Calculated properties

At the HISS level, an O dangling bond (backed by one Si) near the interface of amorphous SiO2 on monolayer MoS2 (0.7 Å into the amorphous SiO2 from interface 2) (remark: one site in one model; shallow levels aren't counted; includes a wider rearrangement of the stack; the defect moves or rebonds away from this site) shows a stable charge with the Fermi level at the VBM of monolayer MoS2 of 1 e and a stable charge with the Fermi level at the CBM of monolayer MoS2 of -1 e.